First-principles data

delta-Cr, dilute Ni impurity by r²SCAN → change of volume by one atom of Ni on Cr's site -1.5 Å³